Calculated properties

GGA-PBE predicts that As₂Ca₄SbY (space group I4/mcm) has a magnetic moment of 0.00 Bohr magnetons per atom. r²SCAN+rVV10 gives Li2(OH)Cl (space group Cmcm) a magnetic moment of 0.00 Bohr magnetons per atom. GGA-PBE predicts that BaKNbSe₄ (space group P2₁/m) has a magnetic moment of 0.00 Bohr magnetons per atom. r²SCAN+U predicts that NiO₆TiW (space group P312) has a magnetic moment of 0.00 Bohr magnetons per atom.